crystal	space group	theory	remark	result
PdGa2S4	P2/c, monoclinic	r²SCAN	-	largest atom-resolved magnetic moment 0.80 Bohr magnetons; saturation magnetic polarisation Js 0.00 T; energy gain of the FM state over the most stable alternative spin configuration -84 meV per magnetic atom
MnB4	Pnnm, orthorhombic	r²SCAN	-	largest atom-resolved magnetic moment 0.73 Bohr magnetons; saturation magnetic polarisation Js 0.00 T; magnitude of the spin polarisation P at the Fermi energy 0.00 %; energy gain of the FM state over the most stable alternative spin configuration -15 meV per magnetic atom
Mg4MnO5	I4/m	r2SCAN+U	-	largest atom-resolved magnetic moment 4.17 Bohr magnetons; saturation magnetic polarisation Js 0.00 T; energy gain of the FM state over the most stable alternative spin configuration -23 meV per magnetic atom
Sr2MgFeSi4O12	I4, tetragonal	r²SCAN	the magnetic order is undecided	largest atom-resolved magnetic moment 3.39 Bohr magnetons; saturation magnetic polarisation Js 0.17 T; energy gain of the FM state over the most stable alternative spin configuration 0.0 meV per magnetic atom
Cu2NiGe	P-3m1, trigonal	r²SCAN	the magnetic order is undecided	largest atom-resolved magnetic moment 0.30 Bohr magnetons; saturation magnetic polarisation Js 0.07 T; magnitude of the spin polarisation P at the Fermi energy 12 %; energy gain of the FM state over the most stable alternative spin configuration 0.0 meV per magnetic atom
Ca7BeMn8Te8O48	P3, trigonal	HSE	the magnetic order is undecided	largest atom-resolved magnetic moment 2.60 Bohr magnetons; saturation magnetic polarisation Js 0.00 T; energy gain of the FM state over the most stable alternative spin configuration -2 meV per magnetic atom
Mn2FeN3	P63/mmc, hexagonal	r²SCAN	-	largest atom-resolved magnetic moment 3.32 Bohr magnetons; saturation magnetic polarisation Js 0.00 T; magnitude of the spin polarisation P at the Fermi energy 0.00 %; energy gain of the FM state over the most stable alternative spin configuration -230 meV per magnetic atom
U2AlC	P63/mmc	r²SCAN	-	largest atom-resolved magnetic moment 1.11 Bohr magnetons; saturation magnetic polarisation Js 0.00 T; magnitude of the spin polarisation P at the Fermi energy 0.00 %; energy gain of the FM state over the most stable alternative spin configuration -13 meV per magnetic atom
AgPtO3	C2/m, monoclinic	r²SCAN	the magnetic order is undecided	largest atom-resolved magnetic moment 0.27 Bohr magnetons; saturation magnetic polarisation Js 0.00 T; magnitude of the spin polarisation P at the Fermi energy 0.00 %; energy gain of the FM state over the most stable alternative spin configuration -0.6 meV per magnetic atom
Fe2Ge	P-3m1, trigonal	r²SCAN	-	largest atom-resolved magnetic moment 2.62 Bohr magnetons; saturation magnetic polarisation Js 1.42 T; magnitude of the spin polarisation P at the Fermi energy 12 %; energy gain of the FM state over the most stable alternative spin configuration 5 meV per magnetic atom
Ba7LaZn4W4O24	P-43m, cubic	r²SCAN	the magnetic order is undecided	largest atom-resolved magnetic moment 0.10 Bohr magnetons; saturation magnetic polarisation Js 0.02 T; magnitude of the spin polarisation P at the Fermi energy 73 %
Ba8Ta14WTcO48	P312, trigonal	r²SCAN	the magnetic order is undecided	largest atom-resolved magnetic moment 1.74 Bohr magnetons; saturation magnetic polarisation Js 0.03 T; energy gain of the FM state over the most stable alternative spin configuration 0.0 meV per magnetic atom
Lu6V5SiO24	I-4m2, tetragonal	r2SCAN+U	the magnetic order is undecided	largest atom-resolved magnetic moment 0.17 Bohr magnetons; saturation magnetic polarisation Js 0.03 T; energy gain of the FM state over the most stable alternative spin configuration 0.0 meV per magnetic atom
Cu3B2O6	P-1, triclinic	r2SCAN+U+rVV10	-	largest atom-resolved magnetic moment 0.75 Bohr magnetons; saturation magnetic polarisation Js 0.00 T; energy gain of the FM state over the most stable alternative spin configuration -12 meV per magnetic atom
Lu3Y3Ni2	Amm2, orthorhombic	r²SCAN	the magnetic order is undecided	largest atom-resolved magnetic moment 0.15 Bohr magnetons; saturation magnetic polarisation Js 0.12 T; magnitude of the spin polarisation P at the Fermi energy 7 %; energy gain of the FM state over the most stable alternative spin configuration 1.4 meV per magnetic atom
NiPd5Zn2	Pmmm, orthorhombic	r²SCAN	the magnetic order is undecided	largest atom-resolved magnetic moment 0.96 Bohr magnetons; saturation magnetic polarisation Js 0.13 T; magnitude of the spin polarisation P at the Fermi energy 43 %; energy gain of the FM state over the most stable alternative spin configuration 3 meV per magnetic atom
Ni5Ta4O15	P-3, trigonal	HSE	the magnetic order is undecided	largest atom-resolved magnetic moment 1.72 Bohr magnetons; saturation magnetic polarisation Js 0.00 T; energy gain of the FM state over the most stable alternative spin configuration -4 meV per magnetic atom
VTe	P4/nmm, tetragonal	r2SCAN+rVV10	-	largest atom-resolved magnetic moment 1.74 Bohr magnetons; saturation magnetic polarisation Js 0.00 T; energy gain of the FM state over the most stable alternative spin configuration -114 meV per magnetic atom
NaCa3Mn8O16	Pm	r2SCAN+U	the magnetic order is undecided	largest atom-resolved magnetic moment 3.39 Bohr magnetons; saturation magnetic polarisation Js 1.21 T; magnitude of the spin polarisation P at the Fermi energy 100 %; energy gain of the FM state over the most stable alternative spin configuration 1 meV per magnetic atom
Li2TaGa	P4mm	r²SCAN	-	largest atom-resolved magnetic moment 0.22 Bohr magnetons; saturation magnetic polarisation Js 0.00 T; magnitude of the spin polarisation P at the Fermi energy 0.00 %; energy gain of the FM state over the most stable alternative spin configuration -18.9 meV per magnetic atom
Ag2BiCu4O8	P2/c	r²SCAN	-	largest atom-resolved magnetic moment 0.57 Bohr magnetons; saturation magnetic polarisation Js 0.00 T; magnitude of the spin polarisation P at the Fermi energy 0.00 %; energy gain of the FM state over the most stable alternative spin configuration -7 meV per magnetic atom
Fe4B6O13	I-42m	r2SCAN+U+rVV10	-	largest atom-resolved magnetic moment 3.32 Bohr magnetons; saturation magnetic polarisation Js 0.00 T; energy gain of the FM state over the most stable alternative spin configuration -32 meV per magnetic atom
Ni4Th3O4	I4/mmm, tetragonal	r²SCAN	the magnetic order is undecided	largest atom-resolved magnetic moment 0.34 Bohr magnetons; saturation magnetic polarisation Js 0.04 T; magnitude of the spin polarisation P at the Fermi energy 57 %; energy gain of the FM state over the most stable alternative spin configuration 0.0 meV per magnetic atom
TiWO4	I41md, tetragonal	r²SCAN	-	largest atom-resolved magnetic moment 0.61 Bohr magnetons; saturation magnetic polarisation Js 0.00 T; magnitude of the spin polarisation P at the Fermi energy 0.00 %; energy gain of the FM state over the most stable alternative spin configuration -28 meV per magnetic atom